Computed values

We ran HSE06 + transition-state theory with a kT/h prefactor on regular network Si-O bond near the interface of a-SiO2 with an a-Al2O3 overlayer (0.4 Å into the amorphous Al2O3 from interface 1, total charge 0, reaction: Si-O + H2 → Si-H + H-O) (remark: one path at one site in one model; more than one step, with one saddle converged; not checked against measurements) and found that its log10 of the zero-point-corrected forward rate per second (at 125 °C) is -25.5, its log10 of the zero-point-corrected forward rate per second (at 400 °C) is -9.6, its log10 of the zero-point-corrected reverse rate per second (at 125 °C) is -14.1 and its log10 of the zero-point-corrected reverse rate per second (at 400 °C) is -2.8.
When an ordered monolayer of the phosphonic acid C6H6F9O3P (R-PO(OH)2 → RPO3H* + H*, R = 1H,1H,2H,2H-perfluorohexyl, H* on a surface anion) on bare AlN(10-10) (3.24 molecules per nm², 1 per cell) is calculated with rev-vdW-DF2 (remark: protons moved, so the layer isn't quite the equation's product), the number of gauche bonds in the tails is 0 per cell, the mean number of bonds to the surface is 2 per molecule and the mean bond length from the molecule's O to the surface's Al is 1.75 Å.
When the elementary step MoI4* → MoI3* + I* on NH-covered Mo(110) with 10.7 preadsorbed NH per nm² (in-plane cell area 1.12 nm²) is calculated with harmonic transition-state theory on optB88-vdW//rev-vdW-DF2 (remark: the same calculation in rev-vdW-DF2 missed its lab check on clean surfaces' barriers; the layer rearranges into a higher form than its reference, and a lower one may exist; the barrier may be far too high, as the path may not begin at the reactant's lowest pose; may be too fast, as any rise to the separated fragments isn't counted), the log10 of the forward rate constant in s⁻¹ (200 °C) is 9.0, the log10 of the forward rate constant in s⁻¹ (300 °C) is 9.7 and the log10 of the forward rate constant in s⁻¹ (400 °C) is 10.2.
We ran PBEsol on r2SCAN geometries on vanadium at the Al position in AlTi2C [P63/mmc, #194] (remark: not checked against measurements) and found that its solution energy (against bulk V and bulk Al) is 2.16 eV.
We ran RPBE//rev-vdW-DF2 on the elementary step NH3* ⟶ NH2* + H* on a Ru(0001) surface precovered with 1,5-cyclooctadiene at 1.3 nm⁻² (1.59 nm² cell, cod: 1,5-cyclooctadiene) (remark: the clean surface's cell may differ in width) and found that its energy of the transition state less that on the clean surface, both relative to the gas is 0.18 eV.
We ran PBE0-D3(BJ)/SMD//B3LYP-D4 with 12 explicit outer waters on the substitution of NH2OH for H2O in aqueous [VO(H2O)5]²⁺ to form [VO(NH2OH)(H2O)4]²⁺ (ligand, in any protonation state: hydroxylamine) (remark: the same calculation in ωB97M-V/SMD missed its lab check; the method's mean absolute error on like measurements is 3.3 log units; a structure keeps a stray imaginary mode) and found that its log10 of the binding constant at 25 °C is 4.2.
We ran r²SCAN on a Ga atom (bonded to 4 O; to 5 O without the defect; 2.15 Å from the defect) at an O vacancy holding one H (charge +1; as H on metal; the missing O was bonded to 1 In and 2 Ga; nearest metals Ga at 1.6 Å, In at 2.1 Å, Ga at 2.1 Å, In at 3.5 Å and Ga at 3.7 Å) in a-In-Ga-O (cation ratio In:Ga = 1:1) (remark: not checked against measurements; a learned potential made the glass; without the cell's charged background, about 0.2 eV higher per unit of positive charge; with the core hole its sign may differ) and found that its initial-state Ga 1s binding-energy shift (relative to its element's mean in the defect-free film) is 0.29 eV and its initial-state Ga 1s binding-energy shift (relative to the same atom without the defect) is 0.26 eV.
When thermal ALD of Rh on Rh(100) using CpRh(C2H4)2 followed by H2O (doses: 10 Pa for 2 s then 100 Pa for 10 s, with 5 s purges) is calculated with a mean-field microkinetic model on rev-vdW-DF2 (worse than guessing on published processes) (remark: this model missed its lab check; the precursor already loosens a ligand as it lands; the model has no sink for the precursor's carbon, so any that stays limits growth; saturation is unsure, as dense layers rebuild the surface; rests on which adsorbates are assumed to crowd each other; the precursor may go on decomposing, so the real window may end far lower; the film may be impure), the lowest temperature of the ALD window (scanned from 50 to 400 °C) is 225 °C.
We ran r2SCAN ΔSCF on r2SCAN+rVV10 geometries on a C atom (bonded to H, 2 C and Sc, and to Cu of the surface) of intact adsorbed ScCp3 on adsorbate-free Cu (111) facet (adsorbate coverage of 1.14 per nm²) (remark: its lab check passed, but had no case like this; partly dissociated, with a bond stretched by over 18%) and found that its core-level C 1s binding energy (from the Fermi level, calibrated to one measured line) is 284.15 eV.
When the gas-phase reaction LaCp2Br → LaCp2 + Br is calculated with a collision-limit estimate on r2SCAN-D4//PBE0-D3(BJ) (remark: not checked against measurements), the log10 of an upper bound on the high-pressure rate constant in s⁻¹ (200 °C) is -33.9, the log10 of an upper bound on the high-pressure rate constant in s⁻¹ (300 °C) is -25.1 and the log10 of an upper bound on the high-pressure rate constant in s⁻¹ (400 °C) is -18.8.
We ran HSE06 on r2SCAN+rVV10 geometries on a polar o-phase (Pca21) HfO2 (110) film with 8 layers of metal ions and vacuum on both sides (polar axis ∥ c, 1 O_ads (peroxide)/36 Å² on each face) (remark: not checked against measurements; the k-mesh can miss a band edge) and found that its electron affinity (from the bulk band edge, mean of both faces) is 2.00 eV.
When the aqueous conversion of [Pd(C10H12N2O8)]²⁻ (square planar, singlet, ligand bound by 2 amine N and 2 carboxyl O) to [Pd(C10H12N2O8)(H2O)]²⁻ (square planar, singlet, ligand bound by 2 amine N and 1 carboxyl O) (balanced by liquid water; ligand, in any protonation state: ethylenediaminetetraacetate) is calculated with ωB97M-V/SMD//B3LYP-D4 with 12 explicit outer waters and a learned potential's vibrations (remark: not checked against measurements; unsure by about 10 kJ/mol), the standard Gibbs energy change at 25 °C is 2.0 kJ/mol.
We ran PBEsol ΔSCF on HSE06 geometries on a Hf atom (bonded to 5 O at 1.93 to 2.77 Å and 1 Si at 2.79 Å; 1.6 Å from the defect's centre; 1.7 Å into the amorphous HfSiO4 from the interface) at an O vacancy (charge 0; 0.4 Å into the amorphous HfSiO4 from the interface) in a stack of HfSiO4 on (001) silicon (remark: atoms' shifts narrowly missed their lab check; one small model of the interface; the frozen core made Hf's shifts 21% too large in test molecules) and found that its core-level Hf 4f binding-energy shift (relative to the mean line inside the amorphous HfSiO4 without the defect) is -0.75 eV, its initial-state part of the Hf 4f shift (relative to the mean line inside the amorphous HfSiO4 without the defect) is -0.06 eV and its final-state (screening) part of the Hf 4f shift (relative to the mean line inside the amorphous HfSiO4 without the defect) is -0.69 eV.
We ran PBEsol on HSE06 geometries on an O vacancy with added 2 H (charge -2; 0.1 Å into the amorphous SiO2 from the interface; nearest its centre are Si at 1.0 Å, H at 1.4 Å and H at 1.5 Å) in a stack of orthorhombic Hf0.5Zr0.5O2(100) film on an amorphous SiO2 substrate (remark: atoms' shifts narrowly missed their lab check; one small model of the interface; the alloy is an ordered stand-in) and found that its initial-state O 1s binding-energy shift caused by the defect (one atom 2.7 Å from the defect's centre) is -1.49 eV, its initial-state O 1s binding-energy shift caused by the defect (one atom 2.9 Å from the defect's centre) is -0.22 eV, its initial-state Si 2p binding-energy shift caused by the defect (one atom 3.0 Å from the defect's centre) is -0.73 eV, its initial-state O 1s binding-energy shift caused by the defect (one atom 3.1 Å from the defect's centre) is -0.59 eV, its initial-state O 1s binding-energy shift caused by the defect (one atom 3.2 Å from the defect's centre) is -0.39 eV and its initial-state O 1s binding-energy shift caused by the defect (one atom 3.4 Å from the defect's centre) is -0.50 eV.
When the recoil ejection of Br from the surface of bare p(2×2) buckled-dimer (100) surface of silicon modified by adding 13.5 bromine atoms per square nanometer (momentum imparted along the outward normal to the topmost atom, Br, held to the surface by 1 Br-Si bond, 1.18 nm² surface cell at 0 K) is calculated with HSE06 on r2SCAN geometries (remark: the same calculation in r2SCAN missed its lab check on differences between elements' cohesive energies), the frozen-atom removal energy (to take neutral Br far away with every atom frozen) is 3.56 eV.
We ran r2SCAN+rVV10 on the hydroxylated MgO(111) surface (13.1 bridging OH per nm²) after adsorption of 6.6 HCl per nm² (surface area of 0.92 nm² per cell) (remark: a rebuilt layer, which a real surface needn't reach) and found that its mean Bader charge before the modification (surface O bonded to 1 H of the added atoms) is -1.58 e, its mean Bader charge after the modification (surface O bonded to 1 H of the added atoms) is -1.43 e, its mean length of the intact back bonds to Mg before the modification (surface O bonded to 1 H of the added atoms) is 2.076 Å and its mean length of the intact back bonds to Mg after the modification (surface O bonded to 1 H of the added atoms) is 2.176 Å.
When hydrogen in-diffusion at the ferromagnetic nickel(100) surface (H areal density 1.8 nm⁻², initial state: most stable subsurface site ≤ 2.15 Å deep, final state: most stable site 2.15–4.3 Å deep, no tunneling) is calculated with rev-vdW-DF2 + harmonic transition-state theory (remark: this method missed its lab check), the log10 of the rate constant in s⁻¹ (200 °C) is 8.7, the log10 of the rate constant in s⁻¹ (300 °C) is 9.5 and the log10 of the rate constant in s⁻¹ (400 °C) is 10.0.
We ran LAK on r2SCAN geometries on a Ga atom (bonded to 4 O; 3.34 Å from the defect) at two interstitial H from a split H2 (charge 0; as one H on metal and a hydroxyl; the metals nearest to either H are Zn at 1.7 Å, Zn at 1.7 Å, Zn at 2.3 Å, Ga at 2.4 Å and Ga at 2.6 Å) in low-density amorphous InGaZnO4 (5.53 g/cm³) (remark: such values missed their lab check; a learned potential made the glass) and found that its quadrupole coupling C_Q of ⁷¹Ga is 16.7 MHz.
We ran PBEsol ΔSCF on r2SCAN+rVV10 geometries on an F atom (bonded to B) of intact adsorbed BF3 on hydroxylated w-ZnO(0001) with a bridging OH coverage of 5.6 nm⁻² (adsorbate coverage of 0.92 per nm²) (remark: its lab check passed, but had no case like this; the slab has an unscreened polarization field; the slab's own field lowers the top's lines by roughly 0.2 eV against the substrate's; a bond of the surface opens) and found that its core-level F 1s binding energy (from the vacuum level of the adsorbate-free surface, calibrated to one measured line) is 689.18 eV.
We ran ωB97M-V/C-PCM//B3LYP-D4 on the Al-Sb hydrolysis step in acidic wet etching of AlSb (modeled by the Al(OH)2(H2O)-SbH2 cluster) with aqueous H3O⁺ (hydrolysis reaction, 3 additional explicit waters, etchant concentration 1 mol/L) (remark: this method missed its lab check; includes the metal's uptake of water; the metal may hold too few waters) and found that its Gibbs energy of the first transition state relative to the separated reactants (Al-Sb breaks, 25 °C) is 15.6 kJ/mol, its Gibbs energy of the intermediate relative to the separated reactants (with the bond broken and no new group other than water on the metal, 25 °C) is -17.4 kJ/mol, its Gibbs energy of the second transition state relative to the separated reactants (H transfer, 25 °C) is -15.3 kJ/mol and its Gibbs energy of the product complex relative to the separated reactants (25 °C) is -68.3 kJ/mol.
When the seventh intermediate in the aqueous cleavage of the Si-N bond of SiF2-NH in the ring SiF2NH(SiH2NH)3 (a cluster model of silicon nitride) by water (helped by H3PO4) (3 further explicit waters, etchant at 1 mol/L, associative path; at this point: adduct) is calculated with B3LYP-D4/C-PCM, the Si-N distance (bond to the leaving group) is 1.836 Å, the Si-O distance (new bond) is 1.644 Å and the angle between the new bond and the bond to the leaving group is 122 degrees.
We ran PBEsol ΔSCF on r2SCAN geometries on a defect pair of the O self-interstitial and Ta at the Zr position in monoclinic ZrO2 [P21/c, #14] (charge -1, atom: Ta with 8 O at 1.97 to 2.44 Å, part of the defect) (remark: such values missed their lab check, which had only other elements; the frozen core may make Ta's shifts 10 to 20% too large) and found that its core-level Ta 4f binding-energy shift (relative to Ta on Zr's site at charge +1) is -0.60 eV.
When a Ga atom (neighbours O at 1.81, 1.86 and 1.86 Å; H at 1.69 Å; nearest metal Ga at 3.01 Å; 1.69 Å from the defect) at an O vacancy holding one H (charge +1; as H on metal; the missing O was bonded to 3 Ga; nearest metals Ga at 1.8 Å, Ga at 1.9 Å, Ga at 2.8 Å, Ga at 3.5 Å and Ga at 3.7 Å) in a-Ga-Zn-O (cation ratio Ga:Zn = 2:1) is calculated with r2SCAN ΔSCF (remark: not checked against measurements; a learned potential made the glass; includes a lasting rearrangement of the glass; without the cell's charged background, about 0.2 eV higher per unit of positive charge), the core-level Ga 2p binding-energy shift (relative to its element's mean in the defect-free film) is 0.63 eV.
When a defect pair of a missing Al atom and Zn at the Al position in alpha-Al2O3 [R-3c, #167] (charge -1, spin 3/2, about C1 symmetry, nucleus: O with 3 Al at 1.87 to 1.94 Å, with the most spin) is calculated with HSE06 (remark: the ground state is unsure), the principal ¹⁷O hyperfine value (smallest in size) is 24.2 MHz, the principal ¹⁷O hyperfine value (middle in size) is 24.3 MHz, the principal ¹⁷O hyperfine value (largest in size) is -97.7 MHz and the core-polarization part of the isotropic ¹⁷O hyperfine coupling is 34.0 MHz.